Q: What does r2SCAN meta-GGA give for N on O's site in amorphous InGaZnO4 of low density (4.75 g/cm³) (at an O site originally bonded to Ga at 1.82 Å, In at 2.07 Å, In at 2.17 Å) (remark: a learned potential made the glass; not checked against measurements, and a related check on crystals missed; one site in one model)?
A: The energy change on filling the oxygen vacancy from ½N2 (charge 0 before and -1 after, Fermi level at the conduction band edge, negative if favourable) is 0.90 eV and the energy change on filling the oxygen vacancy from ½N2 (charge +2 before and -1 after, Fermi level at the conduction band edge, negative if favourable) is -0.47 eV.

Q: What does r²SCAN+rVV10 give for the reaction O-H* + MoOF4 → O-MoF4(OH)* on methylated amorphous SiO2 (a model of SiOCH), with 2.8 Si-CH3 and 1.4 OH per nm² (1.45 nm² cell) (remark: not checked against measurements; one patch of a glass that a learned potential made; the slab may have a lower form)?
A: The ΔE_rxn (separated reactants → adsorbed products) is -0.38 eV.

Task: estimate the r²SCAN on r²SCAN+rVV10 geometries result for an O atom (bonded to S) of intact adsorbed MeSO3H on (110) surface of molybdenum with a 2×1 superstructure of oxygen in threefold hollows at half-monolayer coverage (coverage = 0.89/nm2) (remark: at best metastable, as a reacted form is lower).
Answer: Bader atomic charge q(O) in the electronic ground state -1.29 e, q_Bader(O) with the core hole (hole charge included) -0.74 e and increase in the adsorbate's Bader electron population with the core hole (an overestimate of the charge transfer) 0.29

Task: estimate the r²SCAN with HSE06 band edges result for a Pt interstitial defect (Pt_i) in Si-I (under the most favourable growth conditions for the dopant, Δμ_Pt = -1.38 eV relative to the elemental phase) (remark: a lower state may be missing; the defect may not keep this charge in a larger cell; an unsure finite-size correction; not checked against measurements).
Answer: formation energy at the VBM for charge state +3 3.38 eV